Computed values

Mg5Ag4Cu [P4/mmm, #123] by SG4 => density of states N(E) averaged over approximately EF ± 0.2 eV 0.272 states/eV per atom
HfRuCoAl [F-43m] by DFT (PBEsol) (remark: doubtful) => density of states N(E) averaged over approximately EF ± 0.2 eV 0.111 states/eV per atom
ZrRh2 [Pnma], (100) surface, 11.1 Å film by HSE06 hybrid DFT => density of states N(E) averaged over approximately EF ± 0.2 eV 0.539 states/eV per atom
(11-20)-oriented In3Te surface [R-3m, #166], 6.2 Å slab by r2SCAN meta-GGA (remark: doubtful) => density of states N(E) averaged over approximately EF ± 0.2 eV 0.247 states/eV per atom
MgSc5Ni4 [P4/mmm, #123] by HSE06 hybrid DFT => density of states N(E) averaged over approximately EF ± 0.2 eV 0.531 states/eV per atom
(110)-oriented TiPd4 surface [I4/m, #87], 8.7 Å slab by HSE06 hybrid DFT => density of states N(E) averaged over approximately EF ± 0.2 eV 0.498 states/eV per atom
(100)-oriented TaPd8 surface [I4/mmm, #139], 12.4 Å slab by HSE06 hybrid DFT => density of states N(E) averaged over approximately EF ± 0.2 eV 0.420 states/eV per atom
(110)-oriented Sc2Pd2Ge3 surface [Cmcm, #63], 7.8 Å slab by MVS => density of states N(E) averaged over approximately EF ± 0.2 eV 0.553 states/eV per atom
Sc2MnRh3 [Cmmm, #65] by DFT (PBEsol) => density of states N(E) averaged over approximately EF ± 0.2 eV 0.345 states/eV per atom, DOS spin polarization near EF 31.18 %, maximum local spin moment 3.768 Bohr magnetons
Co4Pt3 [I4/mmm], (001) surface, 12.5 Å film by r²SCAN+rVV10 => density of states N(E) averaged over approximately EF ± 0.2 eV 0.948 states/eV per atom, DOS spin polarization near EF -67.31 %, maximum local spin moment 2.123 Bohr magnetons
Pd2Te2SeS [P21], (100) surface, 18.3 Å film by r2SCAN meta-GGA => density of states N(E) averaged over approximately EF ± 0.2 eV 0.304 states/eV per atom
TmSb [Fm-3m, #225] by DFT (PBEsol) => density of states N(E) averaged over approximately EF ± 0.2 eV 5.005 states/eV per atom, ⟨vF⟩ 0.802 10⁵ m/s, DOS spin polarization near EF -88.13 %, maximum local spin moment 1.455 Bohr magnetons